{"compound": "a free-standing (011) film of 12 cation layers cut from polar orthorhombic (Pca21) ZrO2", "system": "polar axis c, with 3 H2O taken up on each face and 1 × (H⁺ taken off on the positive face and H⁺ added on the negative face) per 38 Å² cell", "method": "r2SCAN+rVV10", "remark": "not checked against measurements", "average nearest-neighbour bond length in cation plane 1 starting from the polarisation's positive face [angstrom]": 2.124, "average nearest-neighbour bond length in cation plane 2 starting from the polarisation's positive face [angstrom]": 2.160, "average nearest-neighbour bond length in cation plane 3 starting from the polarisation's positive face [angstrom]": 2.148, "average nearest-neighbour bond length in cation plane 4 starting from the polarisation's positive face [angstrom]": 2.149, "average nearest-neighbour bond length in cation plane 5 starting from the polarisation's positive face [angstrom]": 2.149, "average nearest-neighbour bond length in cation plane 6 starting from the polarisation's positive face [angstrom]": 2.148}
{"compound": "reaction of [MoO2(OH)2(H2O)] with C7H6O3 in water to give [MoO2(C7H5O3)(OH)(H2O)] and H2O", "system": "ligand, in any protonation state: salicylate", "method": "DLPNO-CCSD(T)/CBS//B3LYP-D4 plus ωB97M-V/SMD solvation with no outer waters", "remark": "not checked against measurements, and ωB97M-V/SMD's mean absolute error on binding constants is 8.1 log units", "log K at 25 °C": 2.0}